Crystal & Space group & Case & Theory & Remark & Result & observed \\
\hline
Al$_{3}$Ir$_{2}$Ca$_{2}$ & C2/m & - & GGA-PBEsol & - & lowest q = 0 optical phonon frequency ν$_{opt}$ (minus sign if imaginary) 79.81 cm^-1 & - \\
GaFeCsF$_{6}$ & P312 & - & GGA-PBEsol & - & V/N 18 A^3/atom & - \\
ordered Al$_{0.375}$In$_{0.625}$P$_{0.25}$Sb$_{0.75}$ & Pm & - & GGA-PBEsol & - & energy relative to the composition-weighted average of Al$_{4}$PSb$_{3}$ and In$_{4}$PSb$_{3}$ in their R3m forms 9.244 meV per atom & - \\
Sr5BiAs2 & I4/mcm & neutral Sr vacancy (3-fold site), 32-atom cell, from the pure elements & GGA-PBEsol & - & ΔE$_{f}$ 1.8 eV & - \\
NiRuY$_{2}$ & Fm$\bar{3}$m & (110) slab, t$_{film}$ = 7.1 Å & r²SCAN & - & surface energy γ 1.5 J m⁻² & - \\
Ga$_{3}$RhLa & I4mm & - & r²SCAN & - & unit-cell edge length a 4.337 Å; lattice parameter c 10.51 Å & - \\
SnPb$_{3}$S$_{4}$ & C2/m & (010) slab, t$_{film}$ = 6.2 Å & r²SCAN & - & calculated energy gap 0.0 eV & - \\
Co$_{2}$MnGe & Fm$\bar{3}$m & - & PBEsol+DMFT & - & highest long-lived on-site d-electron moment in the paramagnetic (PM) phase 3.401 Bohr magnetons; largest unscreened (instantaneous) d-shell local moment 3.581 Bohr magnetons & - \\
KO & Cmce & (110) surface, 4.8 Å film & HISS & - & calculated minimum direct energy gap 2.964 eV & - \\
ordered In$_{0.4}$Ga$_{0.6}$P & I$\bar{4}$m2 & (100) slab, t$_{film}$ = 7.9 Å & GGA-PBEsol & - & calculated minimum direct energy gap 1.307 eV & In0.4Ga0.6P (alloy, F-43m): optical gap 1.85 eV (continuous film 3-3.5 nm thick on GaP(111), ion-implanted and annealed, light absorption edge extrapolation) \\
Pt$_{2}$IrNb$_{3}$ & P4/mmm & (110) slab, t$_{film}$ = 6.0 Å & r²SCAN & - & calculated energy gap 0.0 eV & - \\
BaSrPd2P2 & P-3m1 & (11-20) surface, 6.2 Å film & r²SCAN & - & D(E) averaged from about 0.2 eV below to about 0.2 eV above E$_{F}$ 0.806 states/eV per atom & - \\
Sc$_{4}$Ge$_{2}$O & I4/mmm & (100) slab, t$_{film}$ = 8.3 Å & r²SCAN & - & surface energy γ 1.3 J m⁻² & - \\
Ga$_{3}$Mg & Pm$\bar{3}$m & neutral Mg vacancy, 32-atom supercell & GGA-PBEsol & doubtful & D(E) averaged from about 0.4 eV below to about 0.4 eV above E$_{F}$ 0.423 states/eV per atom & - \\
InPd$_{2}$ & Pnma & (010) slab, t$_{film}$ = 6.3 Å & HSE & doubtful: it includes the strain energy of another functional's geometry & surface energy γ 1.3 J m⁻² & - \\
Pt5Pd2Zn & I4/mmm & - & BLYP & - & D(E) averaged from about 0.4 eV below to about 0.4 eV above E$_{F}$ 0.974 states/eV per atom & - \\
scheelite-type zirconium silicate & - & Ga substituting for Si, substituted fraction x = 1/10 & HSE & doubtful: it includes the strain energy of another functional's geometry & ΔE$_{sub}$ 5.8 eV & - \\
ordered ZnSn$_{0.5}$Si$_{0.5}$N$_{2}$ & I$\bar{4}$ & neutral Sn-on-Zn antisite defect (site 1 of 2), 40-atom supercell & r2SCAN+rVV10 & - & calculated largest E$_{g}$ near the Fermi energy 1.522 eV; calculated ε(lowest unoccupied) − ε(highest occupied) 0.175 eV & - \\
ScInSnF6 & P3 & sheet, 2 layers & HSE & doubtful & valence band maximum below the vacuum level 8.0 eV & - \\
wurtzite boron phosphide & - & Li substituting for B, substituted fraction x = 1/24 & r²SCAN & - & ΔE$_{sub}$ 3.8 eV & - \\
HfCoFeSi$_{2}$ & I$\bar{4}$m2 & (100) slab, t$_{film}$ = 5.6 Å & r²SCAN & - & D(E) averaged from about 0.2 eV below to about 0.2 eV above E$_{F}$ 0.639 states/eV per atom & - \\
PtRu$_{3}$GeSi$_{3}$ & P4mm & (110) slab, t$_{film}$ = 8.5 Å & GGA-PBEsol & - & WF 4.9 eV & - \\
TiWP2 & P-3m1 & (11-20) surface, 11.2 Å film & optB86b-vdW & - & D(E) averaged from about 0.2 eV below to about 0.2 eV above E$_{F}$ 0.709 states/eV per atom & - \\
SnHfCd$_{2}$O$_{6}$ & R3 & neutral O vacancy (site 2 of 2), 30-site supercell, all Δμ = 0 relative to the elemental phases & MACE-MPA-0 (machine-learned potential) & doubtful: a label or description may not fit the structure that was computed & ΔE$_{f}$ 4.1 eV & - \\